crystal & system & functional & remark & result \\
\hline
amorphous MoO3 with an OH density of 4.1 nm⁻², as a model of native Mo oxide & reaction [C2H3O2]* + Ru(tmm)(CO)3 → [C2H3O2]Ru(tmm)(CO)2* + CO (Ru(tmm)(CO)3 = tricarbonyl(trimethylenemethane)ruthenium) at a full inhibitor layer of acetic acid (bound by AcOH + OH* → C2H3O2* + H2O; 4.1 per nm²), 1.46 nm² surface unit cell, gas-phase pressure of 10 Pa & transition-state theory on r²SCAN+rVV10 & not checked against measurements; a structure isn't fully relaxed; from a constrained structure, not a true saddle; one patch of a glass that a learned potential made; the reference layer relaxed to a lower form; with estimated vibrations & log10 of the site-normalised net rate (s⁻¹) at 150 °C, parallel reactions not considered -14.9; log10 of the site-normalised net rate (s⁻¹) at 250 °C, parallel reactions not considered -12.0; log10 of the site-normalised net rate (s⁻¹) at 350 °C, parallel reactions not considered -10.0 \\
bare Cu(111) surface & reaction C8H17S* + H2O → OctSH + OH* at a full inhibitor layer of 1-octanethiol (bound by OctSH → C8H17S* + ½ H2; 6.1 per nm²), 1.48 nm² surface unit cell, gas-phase pressure of 10 Pa & transition-state theory on r²SCAN+rVV10 & this method missed its lab check on layers' densities and losses; a higher saddle may lie on the way; a lower path may exist & log10 of the site-normalised net rate (s⁻¹) at 150 °C, parallel reactions not considered -18.8; log10 of the site-normalised net rate (s⁻¹) at 250 °C, parallel reactions not considered -13.5; log10 of the site-normalised net rate (s⁻¹) at 350 °C, parallel reactions not considered -9.9; log10 of the site-normalised net rate (s⁻¹) at 450 °C, parallel reactions not considered -7.5 \\
bare W(110) & reaction AlEt3 → AlEt2* + Et* (AlEt3 = triethylaluminium) at a full inhibitor layer of aniline (bound by aniline → C6H6N* + ½ H2; 2.7 per nm²), 1.48 nm² cell, gas at 10 Pa & transition-state theory on r²SCAN+rVV10 & not checked against measurements; an unconfirmed saddle; the product can fall back, so it assumes a further step that takes 1 s; with estimated vibrations & log10 of the site-normalised net rate (s⁻¹) at 150 °C, parallel reactions not considered -18.2; log10 of the site-normalised net rate (s⁻¹) at 250 °C, parallel reactions not considered -16.7; log10 of the site-normalised net rate (s⁻¹) at 350 °C, parallel reactions not considered -16.5 \\
clean TiN(100) & reaction Ru(tmm)(CO)3 → Ru(tmm)(CO)2* + CO* (Ru(tmm)(CO)3 = tricarbonyl(trimethylenemethane)ruthenium) at a full inhibitor layer of benzaldehyde (bound by benzaldehyde → benzaldehyde*; 2.2 per nm²), less one molecule per cell,, 1.78 nm² surface unit cell, gas-phase pressure of 10 Pa & transition-state theory on optB88-vdW//r²SCAN+rVV10 & not checked against measurements; a higher saddle may lie on the way; from a constrained structure, not a true saddle; the product can fall back, so it assumes a further step that takes 1 s; with estimated vibrations & log10 of the site-normalised net rate (s⁻¹) at 150 °C, parallel reactions not considered -4.0; log10 of the site-normalised net rate (s⁻¹) at 250 °C, parallel reactions not considered -5.9; log10 of the site-normalised net rate (s⁻¹) at 350 °C, parallel reactions not considered -7.1 \\
a-HfO2 with an OH site density of 6.7 sites/nm² & reaction O-[C3H9Si]* + Hf(OtBu)4 → O-Hf(OtBu)3* + [C3H9Si]OtBu (Hf(OtBu)4 = tetrakis(tert-butoxo)hafnium) at a full inhibitor layer of (dimethylamino)trimethylsilane (bound by SiMe3(NMe2) + H* → SiC3H9* + C2H7N; 2.5 per nm²), 1.19 nm² surface unit cell, gas-phase pressure of 10 Pa & transition-state theory on HSE06-D3(BJ)//r²SCAN+rVV10 & not checked against measurements; crowded by its periodic images; one patch of a glass that a learned potential made; with estimated vibrations & log10 of the site-normalised net rate (s⁻¹) at 150 °C, parallel reactions not considered -21.1; log10 of the site-normalised net rate (s⁻¹) at 250 °C, parallel reactions not considered -18.4; log10 of the site-normalised net rate (s⁻¹) at 350 °C, parallel reactions not considered -16.5 \\
hydroxylated (0001) face of hexagonal wurtzite ZnO with OH in bridging positions at 5.6 groups per nm² & reaction Hf(NMe2)4 → Hf(NMe2)3* + NMe2* (Hf(NMe2)4 = tetrakis(dimethylamido)hafnium) at a full inhibitor layer of aniline (bound by aniline + OH* → C6H6N* + H2O; 4.9 per nm²), less one molecule per cell,, 1.44 nm² surface unit cell, gas-phase pressure of 10 Pa & transition-state theory on rev-vdW-DF2//r²SCAN+rVV10 & not checked against measurements; from a constrained structure, not a true saddle; the final products' energy is unknown; the polar slab has an unscreened field; with estimated vibrations & log10 of the site-normalised net rate (s⁻¹) at 150 °C, parallel reactions not considered -51.4; log10 of the site-normalised net rate (s⁻¹) at 250 °C, parallel reactions not considered -43.0; log10 of the site-normalised net rate (s⁻¹) at 350 °C, parallel reactions not considered -37.3 \\
bare Ru(0001) surface & reaction Ru(EtCp)2 → C14H17Ru* + H* (by C-H scission; Ru(EtCp)2 = bis(ethylcyclopentadienyl)ruthenium) at a full inhibitor layer of (dimethylamino)dimethyl(3,3,3-trifluoropropyl)silane (bound by SiMe2(C2H4CF3)(NMe2) → SiC7H15NF3* + ½ H2; 1.9 per nm²), less one molecule per cell,, 1.57 nm² surface unit cell, gas-phase pressure of 10 Pa & transition-state theory on optB88-vdW//r²SCAN+rVV10 & not checked against measurements; an unconfirmed saddle; assumes that the H is carried off; with estimated vibrations & log10 of the site-normalised net rate (s⁻¹) at 150 °C, parallel reactions not considered 4.1; log10 of the site-normalised net rate (s⁻¹) at 250 °C, parallel reactions not considered 4.1; log10 of the site-normalised net rate (s⁻¹) at 350 °C, parallel reactions not considered 4.1 \\
a-Ta2O5 with an OH site density of 4.7 sites/nm² & reaction Mo(MeCp)(CO)2(NO) → Mo(MeCp)(CO)(NO)* + CO (Mo(MeCp)(CO)2(NO) = dicarbonyl(methylcyclopentadienyl)(nitrosyl)molybdenum), 1.27 nm² surface unit cell, gas-phase pressure of 10 Pa & transition-state theory on rev-vdW-DF2//r²SCAN+rVV10 & this method missed its lab check on sticking probabilities; one patch of a glass that a learned potential made; other bonds change too; the slab has a lower form; with estimated vibrations & log10 of the site-normalised net rate (s⁻¹) at 150 °C, parallel reactions not considered -8.1; log10 of the site-normalised net rate (s⁻¹) at 250 °C, parallel reactions not considered -7.1; log10 of the site-normalised net rate (s⁻¹) at 350 °C, parallel reactions not considered -6.4; log10 of the site-normalised net rate (s⁻¹) at 450 °C, parallel reactions not considered -5.8 \\
amorphous SiO2 with 4.1 OH per nm² & reaction [C4H12NSi]* + RuCpEt(CO)2 → [C4H12NSi]Ru(C5H5)Et(CO)* + CO (RuCpEt(CO)2 = dicarbonyl(cyclopentadienyl)(ethyl)ruthenium) at a full inhibitor layer of bis(dimethylamino)dimethylsilane (bound by SiMe2(NMe2)2 + H* → SiC4H12N* + C2H7N; 2.1 per nm²), less one molecule per cell,, 1.45 nm² cell, gas at 10 Pa & transition-state theory on rev-vdW-DF2//r²SCAN+rVV10 & not checked against measurements; an unconfirmed saddle; one patch of a glass that a learned potential made; the reference layer relaxed to a lower form; the slab has a lower form; with estimated vibrations & log10 of the site-normalised net rate (s⁻¹) at 150 °C, parallel reactions not considered -24.2; log10 of the site-normalised net rate (s⁻¹) at 250 °C, parallel reactions not considered -19.8; log10 of the site-normalised net rate (s⁻¹) at 350 °C, parallel reactions not considered -16.8 \\
a-Al2O3 with an OH site density of 7.2 sites/nm² & reaction O-H* + SiHCl3 → O-SiCl3* + H2, 1.11 nm² surface unit cell, gas-phase pressure of 10 Pa & transition-state theory on optB88-vdW//r²SCAN+rVV10 & r2SCAN+rVV10 missed its lab check on sticking probabilities; a higher saddle may lie on the way; includes a surface proton's move; one patch of a glass that a learned potential made; other bonds change too; the slab has a lower form & log10 of the site-normalised net rate (s⁻¹) at 150 °C, parallel reactions not considered 2.3; log10 of the site-normalised net rate (s⁻¹) at 250 °C, parallel reactions not considered 1.6; log10 of the site-normalised net rate (s⁻¹) at 350 °C, parallel reactions not considered 1.1; log10 of the site-normalised net rate (s⁻¹) at 450 °C, parallel reactions not considered 0.8 \\
amorphous WO3 with 4.1 OH per nm² (a model of tungsten's native oxide), carrying the product of O-H* + Ru(acac)2(CO)2 → O-Ru(acac)(CO)2* + Hacac & reaction Ru(acac)(CO)2* + H2 → RuH(CO)2* + Hacac, 1.46 nm² cell, gas at 10 Pa & transition-state theory on ωB97M-V//r²SCAN+rVV10 & not checked against measurements; a lower path may exist; one patch of a glass that a learned potential made; the precursor's own reaction is doubtful & log10 of the site-normalised net rate (s⁻¹) at 150 °C, parallel reactions not considered -13.6; log10 of the site-normalised net rate (s⁻¹) at 250 °C, parallel reactions not considered -10.6; log10 of the site-normalised net rate (s⁻¹) at 350 °C, parallel reactions not considered -8.5; log10 of the site-normalised net rate (s⁻¹) at 450 °C, parallel reactions not considered -7.1 \\
bare Mo(110) surface & reaction C5H15N2Si* → CH3* + C4H12N2Si* at a full inhibitor layer of tris(dimethylamino)(methyl)silane (bound by SiMe(NMe2)3 → SiC5H15N2* + C2H6N*; 1.3 per nm²), 1.54 nm² periodic slab model & transition-state theory on rev-vdW-DF2//r²SCAN+rVV10 & r2SCAN+rVV10 missed its lab check on layers' densities and losses; a higher saddle may lie on the way; faster ways of decomposing weren't searched; the product can fall back, so it assumes a further step that takes 1 s; the products may lie far above their lowest places; with estimated vibrations & log10 of the site-normalised net rate (s⁻¹) at 150 °C, parallel reactions not considered -3.2; log10 of the site-normalised net rate (s⁻¹) at 250 °C, parallel reactions not considered -2.7; log10 of the site-normalised net rate (s⁻¹) at 350 °C, parallel reactions not considered -2.4; log10 of the site-normalised net rate (s⁻¹) at 450 °C, parallel reactions not considered -2.2 \\
4H-SiC(0001), with one OH on each top Si atom & reaction Ru(PhEt)(Et-chd) → Ru(PhEt)* + Et-chd (with further changes of bonds; Ru(PhEt)(Et-chd) = (1-ethyl-1,4-cyclohexadiene)(ethylbenzene)ruthenium), 0.98 nm² cell, gas at 10 Pa & transition-state theory on HSE06-D3(BJ)//r²SCAN+rVV10 & r2SCAN+rVV10 missed its lab check on sticking probabilities; a lower path may exist; crowded by its periodic images; from a constrained structure, not a true saddle; on the hexagonally stacked one of this polytype's two terraces; other bonds change too; with estimated vibrations & log10 of the site-normalised net rate (s⁻¹) at 150 °C, parallel reactions not considered -23.3; log10 of the site-normalised net rate (s⁻¹) at 250 °C, parallel reactions not considered -19.1; log10 of the site-normalised net rate (s⁻¹) at 350 °C, parallel reactions not considered -16.2; log10 of the site-normalised net rate (s⁻¹) at 450 °C, parallel reactions not considered -14.1 \\
Si0.5Ge0.5(100) whose mixed Si-Ge dimers bear OH on Si and H on Ge, on alternating sides of the row & reaction Ge-H* + Ru(tmm)(CO)3 → Ge-Ru(CO)3(tmm·H)* (Ru(tmm)(CO)3 = tricarbonyl(trimethylenemethane)ruthenium), 1.22 nm² surface unit cell, gas-phase pressure of 10 Pa & transition-state theory on rev-vdW-DF2//r²SCAN+rVV10 & this method missed its lab check on sticking probabilities; one random arrangement of the alloy & log10 of the site-normalised net rate (s⁻¹) at 150 °C, parallel reactions not considered -14.0; log10 of the site-normalised net rate (s⁻¹) at 250 °C, parallel reactions not considered -11.5; log10 of the site-normalised net rate (s⁻¹) at 350 °C, parallel reactions not considered -9.8; log10 of the site-normalised net rate (s⁻¹) at 450 °C, parallel reactions not considered -9.5 \\
Co native oxide surface model: wurtzite CoO(0001), 5.7 OH/nm², all bridging & reaction O-H* + MoO2Cl2 → O-MoO2Cl* + HCl at a full inhibitor layer of butylphosphonic acid (bound by BuPO3H2 → PC4H10O3* + H*; 2.8 per nm²), less one molecule per cell,, 1.40 nm² surface unit cell, gas-phase pressure of 10 Pa & transition-state theory on HSE06-D3(BJ)//r²SCAN+rVV10 & not checked against measurements; with estimated vibrations & log10 of the site-normalised net rate (s⁻¹) at 250 °C, parallel reactions not considered 4.2; log10 of the site-normalised net rate (s⁻¹) at 400 °C, parallel reactions not considered 4.2; log10 of the site-normalised net rate (s⁻¹) at 550 °C, parallel reactions not considered 4.1 \\